Simulation summary

| Crystal | Space group | Method | Remark | Energy required to release solid Br [eV per Br atom] |
|---|---|---|---|---|
| Lu3TeS2Br3 | P21/m, #11 | r2SCAN+D4 | the crystal is unstable | 2.24 |
| Sr4BiBr5 | Immm, #71 | r2SCAN+rVV10 | the crystal is unstable | 3.54 |